Simulation summary

clean TiN (100) facet, MoOF4 adsorbed on a full inhibitor layer of bis(dimethylamino)dimethylsilane (bound by SiMe2(NMe2)2 → SiC4H12N* + C2H6N*; 1.1 per nm²), in-plane cell area 1.78 nm² | r²SCAN+rVV10 (remark: its electronic state is in doubt) | closest approach of the molecule's O to any surface Ti atom 2.02 Å | closest approach of the molecule's F to any surface Ti atom 2.02 Å | closest approach of the molecule's Mo to any surface N atom 2.10 Å | precursor Mo height relative to the top of the undisturbed layer (highest heavy atom) -1.0 Å | sum of the Bader net atomic charges over the adsorbed molecule -1.70 e